Simulation summary

gaseous SiFI, name: fluoroiodosilylene / ωB97X-D3(BJ) / Hirshfeld atomic charge of Si: 0.31 e / Hirshfeld atomic charge of F: -0.20 e / Hirshfeld atomic charge of I: -0.11 e
O-vacancy defect in low-density a-InGaZnO4 (5.24 g cm⁻³), independent structural model 6 with 168 atoms / r2SCAN + transition-state theory (remark: a learned potential made the glass; not checked against measurements; corrected for the glass's own relaxation) / log D (base 10, D in cm²/s) for the +2 charge state at 100 °C: -23.1 / log D (base 10, D in cm²/s) for the +2 charge state at 200 °C: -18.6 / log D (base 10, D in cm²/s) for the +2 charge state at 300 °C: -15.6 / log D (base 10, D in cm²/s) for the +2 charge state at 400 °C: -13.4
peroxide defect formed by hole self-trapping (charge state +2) in a-Ga2O3, within a few Å of an O site at the valence band maximum, originally coordinated to three Ga atoms at 1.78, 1.92 and 1.94 Å, Fermi level at the CBM, referenced to the defect-free film / HSE06 (relaxed in HSE06) (remark: a learned potential made the glass; not checked against measurements, and a related check on crystals missed; one site in one model) / defect formation energy, q = +2: 4.51 eV
amorphous indium gallium zinc oxide with an atomic ratio of In:Ga:Zn = 2:2:1, O atom (neighbours Ga at 1.87 Å (which has 4 O), Ga at 1.88 Å (4 O), Zn at 2.10 Å (5 O)), defect-free quenched configuration #2, spectral broadening 1 eV, measured ZnO peak used as the energy calibration standard / LAK with a full core hole on r2SCAN geometries (remark: such values missed their lab check; a learned potential made the glass) / O K-edge onset energy (σ = 0.25 Mb): 532.21 eV / center of mass of the O K-edge XAS spectrum between 528 and 548 eV: 538.55 eV / O K-edge NEXAFS peak position (1st of 2): 534.4 eV / absorption peak position E_peak at the O K edge (peak 2 of 2): 538.4 eV